Computed values

Within r²SCAN, orthorhombic Ca<sub>2</sub>LaZn<sub>4</sub>Si<sub>4</sub> (space group Immm, orthorhombic) is found to have a main component V<sub>zz</sub> of the EFG tensor at Ca of 0.41 ×10²¹ V/m², an EFG asymmetry parameter η at the Ca site of 0.67, a Ca quadrupolar coupling constant C<sub>Q</sub> (absolute value) of 0.403 MHz, a highest zero-field quadrupole resonance frequency of the Ca nuclei of 0.082 MHz, a main component V<sub>zz</sub> of the EFG tensor at La of -2.81 ×10²¹ V/m² and an EFG asymmetry parameter η at the La site of 0.80.
AgScTe2 (space group P2/m) was studied in r2SCAN+rVV10, where its number of 4d electrons per silver atom in filled states equals 9.9, its Ag 4d-band center vs. VBM (occupied states) equals -4.42 eV, its number of 3d electrons per scandium atom in filled states equals 1.7, its Sc 3d-band center vs. VBM (occupied states) equals -2.60 eV, its number of 5s electrons per tellurium atom in filled states equals 1.8 and its Te 5s-band center vs. VBM (occupied states) equals -11.32 eV.
hexagonal Hf<sub>3</sub>PdAl<sub>3</sub>Ge<sub>2</sub> (space group P-62m, hexagonal) was studied in r²SCAN, where its CIE L* equals 78, its CIE a* equals -5, its colour coordinate b* equals 7 and its C* value in CIELAB color space equals 9.
orthorhombic Ba<sub>2</sub>RhSb (space group Amm2, orthorhombic) was studied in r2SCAN+rVV10, where its interband contribution to ε<sub>2</sub> at 3 eV equals 7.8 and its interband contribution to ε<sub>2</sub> at 5 eV equals 5.1.
Within HSE06, triclinic C<sub>19</sub>H<sub>12</sub>ClN<sub>3</sub>O (space group P-1, triclinic) is found to have a calculated direct band gap of 3.06 eV and a calculated band gap with SOC of 2.78 eV.
In the lab, Li2BaSnSe4 (I-42m) shows a band gap of 2.18 eV (tetragonal). Li2BaSnSe4 (space group I-42m) was studied in HSE06, where its calculated E<sub>gap</sub> equals 2.60 eV.
orthorhombic Ca<sub>2</sub>Pd<sub>4</sub>Ga<sub>3</sub> (space group Cmce, orthorhombic) was studied in r²SCAN, where its main component V<sub>zz</sub> of the EFG tensor at Ca equals 0.82 ×10²¹ V/m², its EFG asymmetry parameter η at the Ca site equals 0.51, its Ca quadrupolar coupling constant C<sub>Q</sub> (absolute value) equals 0.809 MHz and its highest zero-field quadrupole resonance frequency of the Ca nuclei equals 0.169 MHz.
Within r²SCAN, HfAgIn2 (space group P4/mmm) is found to have a mean atoms-in-molecules (AIM) charge on Hf of 1.29 e, a mean atoms-in-molecules (AIM) charge on Ag of -0.64 e and a mean atoms-in-molecules (AIM) charge on In of -0.32 e.
cubic Ba<sub>2</sub>ScInO<sub>6</sub> (space group Fm-3m, cubic) was studied in r²SCAN, where its plasma frequency equals 2.47 eV, its root-mean-square Fermi velocity equals 2.41 ×10⁵ m/s, its bulk resistivity × electron mean free path equals 20.6 ×10⁻¹⁶ Ω m² and its charge-current spin polarization P<sub>j</sub> equals -100 %.
cubic TiVWAl (space group F-43m, cubic) was studied in r²SCAN, where its number of 3p electrons per aluminum atom in filled states equals 2.6 and its aluminum 3p band centre (filled states only, Fermi level at zero) equals -3.00 eV.
Within HSE06, monoclinic C<sub>4</sub>H<sub>8</sub>Cl<sub>2</sub>O<sub>2</sub>Sn (space group P2<sub>1</sub>/c, monoclinic) is found to have a calculated direct band gap of 6.35 eV, a calculated band gap with SOC of 6.35 eV and a calculated minimum direct band gap with spin-orbit coupling of 6.35 eV.
orthorhombic SrCu<sub>5</sub>P<sub>2</sub> (space group Immm, orthorhombic) was studied in r²SCAN, where its optical absorption per unit volume of a small spherical particle in water between 400 and 700 nm equals 15 μm²/μm³ and its optical absorption per unit volume of a small spherical particle in water between 700 and 1350 nm equals 14 μm²/μm³.